Simulation summary

BaSO4 (Pnma), (210) surface by r2SCAN => E_ads(H2O) on a metal or metalloid ion -0.66 eV, E_ads(NH3) on a metal or metalloid ion -0.66 eV, H2O adsorption energy minus NH3 adsorption energy on a metal/metalloid cation -0.01 eV
Mg2Ta2O7 (P21/c), (10-1)-oriented surface by r2SCAN (remark: with the H2O split) => E_ads(H2O) on a metal or metalloid ion -1.29 eV, H2O adsorption energy minus NH3 adsorption energy on a metal/metalloid cation 0.09 eV
BiAl(BO3)2 (C2), (001)-oriented surface by r2SCAN (remark: with the H2O split) => E_ads(H2O) on a metal or metalloid ion -1.23 eV
HfV2O6 (C2/m), (001)-oriented surface, on: cation, u: V 3 by r2SCAN+U with 3 eV on V (remark: with the H2O split) => E_ads(H2O) on a metal or metalloid ion -0.82 eV, H2O adsorption energy minus NH3 adsorption energy on a metal/metalloid cation 0.16 eV
CaCo2O4 (I41/a), (211)-oriented surface by r2SCAN+U (remark: with the H2O split) => E_ads(H2O) on a metal or metalloid ion -2.06 eV, CO adsorption energy minus H2O adsorption energy on a metal/metalloid cation 1.05 eV
vanadium(II) oxide (VO) (Pmmn), (010)-oriented surface by r2SCAN+U => E_ads(H2O) on a metal or metalloid ion -0.71 eV, E_ads(CO) on a metal or metalloid ion -1.25 eV, CO adsorption energy minus H2O adsorption energy on a metal/metalloid cation -0.54 eV
foordite (tin niobate), (100)-oriented surface by r2SCAN => E_ads(H2O) on a metal or metalloid ion -0.61 eV, E_ads(NH3) on a metal or metalloid ion -0.53 eV, H2O adsorption energy minus NH3 adsorption energy on a metal/metalloid cation -0.08 eV
CaCoSi4O10 (P4/ncc), (001)-oriented surface by r2SCAN+U => E_ads(H2O) on a metal or metalloid ion -1.16 eV, E_ads(NH3) on a metal or metalloid ion -1.04 eV, H2O adsorption energy minus NH3 adsorption energy on a metal/metalloid cation -0.12 eV
Fe5O7 (Cm), (010)-oriented surface by r2SCAN+U (remark: with the H2O split) => E_ads(H2O) on a metal or metalloid ion -1.82 eV, CO adsorption energy minus H2O adsorption energy on a metal/metalloid cation 1.22 eV
CaVO2 (R-3m), (10-14)-oriented surface by r2SCAN+U (remark: with the H2O split) => E_ads(H2O) on a metal or metalloid ion -1.04 eV, H2O adsorption energy minus NH3 adsorption energy on a metal/metalloid cation -0.36 eV
Fe11O12 (P-1), (20-1)-oriented surface by r2SCAN+U => E_ads(H2O) on a metal or metalloid ion -0.69 eV, E_ads(NH3) on a metal or metalloid ion -0.81 eV, H2O adsorption energy minus NH3 adsorption energy on a metal/metalloid cation 0.13 eV
iron monoxide (FeO) (C2/c), (10-1)-oriented surface by r2SCAN+U => E_ads(H2O) on a metal or metalloid ion -0.49 eV, E_ads(NH3) on a metal or metalloid ion -0.55 eV, H2O adsorption energy minus NH3 adsorption energy on a metal/metalloid cation 0.07 eV